DFT results

Compound	Space group	System	Functional	Remark	Result
defective α-AlF₃(01-12) surface with one AlF₃ added as an ad-unit	-	reaction Al(OiPr)2* + F* + iPrOH(g) → Al(OiPr)3* + HF(g) at the added Al atom (originally bonded to 5 F), 1.92 nm² cell	HSE06-D3(BJ)//r²SCAN+rVV10	not checked against measurements	reaction energy of the ligand's uptake 0.25 eV
amorphous Ga-Zn oxide (Ga:Zn = 5:1)	-	O atom (neighbours Ga at 1.84 Å (which has 3 O), Ga at 1.86 Å (4 O), Zn at 1.87 Å (4 O); 2.96 Å from the defect) at an O vacancy (charge 0; the missing O was bonded to 3 Ga; nearest metals Ga at 1.5 Å, Ga at 1.6 Å, Ga at 2.2 Å, Ga at 3.4 Å and Ga at 3.7 Å), 1 eV broadening, energy scale calibrated to ZnO's measured peak	r²SCAN with half a core hole	such values missed their lab check; a learned potential made the glass	onset of the O K-edge absorption (where the cross-section reaches 0.25 Mb) 532.83 eV; centroid of the O K-edge absorption (over 528 to 548 eV) 539.31 eV; peak energy of the O K-edge absorption (1st of 2 peaks) 535.6 eV; peak energy of the O K-edge absorption (2nd of 2 peaks) 543.8 eV
wurtzite BeO	P63mc	interstitial Fe	HSE06	a lower state may be missing; the guest may have taken a host atom's site; this method missed its lab check on levels	emission width at 300 K (electron capture at charge +2) 0.81 eV
Al(EtCp)(CH3)2 adsorbed on Al-terminated NiAl(100)	-	-	optB88-vdW//rev-vdW-DF2	the same calculation in rev-vdW-DF2 missed its lab check on binding energies; an adsorbate's ring lies on the surface, and has nearly left its metal	harmonic free energy of adsorption at 10 Pa (200 °C) -1.40 eV; harmonic free energy of adsorption at 10 Pa (300 °C) -1.06 eV; harmonic free energy of adsorption at 10 Pa (400 °C) -0.73 eV
As at the Σ9 (114)[1-10] symmetric tilt grain boundary in bcc Mo	-	one solute atom per 0.84 nm²	r2SCAN	not checked against measurements	free-surface segregation energy from a substitutional site in bulk Mo (negative if bound) (solute at its most stable site on either fracture surface) -3.30 eV
hafnon (hafnium silicate)	-	Y–La defect pair (YHf–LaHf), charge 0, spin 1, about C1 symmetry, nucleus: Hf with 8 O at 2.03 to 2.29 Å, 2.09 Å from the atom with the most spin	HSE06	the defect's images may have set the spin's place	net spin on the atom (in its Voronoi cell) -0.013 electrons; net s spin on the atom (in its PAW sphere) -0.001 electrons; net p spin on the atom (in its PAW sphere) -0.001 electrons; net d spin on the atom (in its PAW sphere) -0.012 electrons
bond scission in SiHF₂* yielding SiHF* + F* on Si-terminated HfSi(210) (axes chosen so that b < c < a)	-	-	optB88-vdW//rev-vdW-DF2	the same calculation in rev-vdW-DF2 missed its lab check	activation barrier from the adsorbed reactant 0.24 eV
amorphous Ta₂O₅ surface at a coverage of 4.7 OH per nm²	-	O atom (in C4H10AlO; bonded to C and Al; accepting an H bond from O) of the adsorbed product of the step O-H* + AlMe2(OiPr) → O-AlMe(OiPr)* + CH4, coverage 0.79 per nm²	HSE06 ΔSCF on r²SCAN+rVV10 geometries	not checked against measurements; one small patch, and a learned potential made the glass; the surface is metastable, as it has a lower form; the product may have lower forms	core-level O 1s binding-energy shift (relative to O bonded to C and Al in gaseous AlMe2(OiPr)) -1.10 eV
O diffusion along the (20-21)[1-210] symmetric tilt grain boundary in hcp Ru	-	-	RPBE	the same calculation in r2SCAN missed its lab check	activation energy including any defect formation (along [1-210]) 0.89 eV; activation energy including any defect formation (along [10-1-4]) 1.94 eV; activation energy in the easiest direction minus the bulk's -0.09 eV; activation energy in the easiest direction minus the bulk's, plus the segregation energy -1.15 eV
orthorhombic (Pca2_1) ZrO₂(111) ferroelectric capacitor with Ru(0001) electrodes at zero bias	-	6 cation planes thick, hcp Ru strained to fit the film, abrupt single-domain model, polarization counted from cubic fluorite, polarized from bottom to top, with one O vacancy just under cation plane 3 from the bottom (by its place in the cubic fluorite), on a site that is fourfold in the bulk, one per 46 Å², neutral cell, planes counted from the interface that the polarization points away from	r²SCAN+rVV10	not checked against measurements	mean cation Bader charge in cation plane 1 2.57 e; mean cation Bader charge in cation plane 2 2.64 e; mean cation Bader charge in cation plane 3 2.45 e; mean cation Bader charge in cation plane 4 2.68 e; mean cation Bader charge in cation plane 5 2.68 e; mean cation Bader charge in cation plane 6 2.51 e
amorphous 3:2:1 indium-gallium-zinc oxide	-	O atom (bonded to 1 In and 2 Ga; 3.29 Å from the defect) at interstitial H (charge -1; as a hydroxyl; nearest metals In at 2.6 Å, In at 2.6 Å, Ga at 2.7 Å, In at 2.7 Å and Ga at 3.0 Å)	LAK on r²SCAN geometries	such values missed their lab check; a learned potential made the glass; it may ionize in a larger cell; metals trap two of the electrons, and in HSE06 such forms are almost never as stable as charge +1	quadrupole coupling C_Q of ¹⁷O 4.81 MHz
indium gallium zinc oxide	R3m, #160	substitutional Hf impurity at the Zn site (HfZn), ordered model, charge +2, no free-carrier scattering, 1e20 defects/cm³	PBEsol (partly with r²SCAN force constants) + T-matrix and Boltzmann transport	the same calculation in r2SCAN missed its lab check on dopants that give free carriers; the real, disordered material conducts heat much less well	mean phonon-defect scattering rate from the mass change alone (1.5 THz) 3.8 ns⁻¹
baddeleyite-type hafnia	-	Ta–Ba defect pair (TaHf–BaHf), charge -2, spin 1/2, about C1 symmetry, nucleus: Hf with 7 O at 2.04 to 2.24 Å, 4.02 Å from the atom with the most spin	HSE06	hardly checked against measurements for such a metal; the isotropic part lacks core polarization	principal ¹⁷⁷Hf hyperfine value (smallest in size) 5.03 MHz; principal ¹⁷⁷Hf hyperfine value (middle in size) 5.29 MHz; principal ¹⁷⁷Hf hyperfine value (largest in size) 6.52 MHz
indium phosphide	-	interstitial H (Hᵢ), charge 0, spin 1/2, about C3v symmetry, nucleus: In with 3 P at 2.58 Å, with the most spin	HSE06	this charge is never the stable one	net spin on the atom (in its Voronoi cell) 0.365 electrons; net s spin on the atom (in its PAW sphere) 0.139 electrons; net p spin on the atom (in its PAW sphere) 0.187 electrons; net d spin on the atom (in its PAW sphere) 0.001 electrons
V_O+H complex in a-SnZnO with Sn:Zn = 1:2	-	Fermi level at the conduction band minimum, against ½O2 and ½H2	DD-PBE0	a learned potential made the glass; not checked against measurements	standard deviation over sites of the formation energy (charge +1) 0.27 eV
α-cristobalite SiO₂ (101) with silanol number α_OH = 4.9 nm⁻² (single silanols)	-	Cl atom (in CH3Cl3W; bonded to W; accepting an H bond from O; one of 3 alike) of the adsorbed product of the step O-WCl4* + AlMe3 → O-WMeCl3* + AlMe2Cl (earlier: WCl5 binds at O-H and loses Cl as HCl), coverage 0.61 per nm²	HSE06 ΔSCF on r²SCAN+rVV10 geometries	not checked against measurements; the product may have lower forms	core-level Cl 2p3/2 binding-energy shift (relative to Cl bonded to H in gaseous HCl) -2.89 eV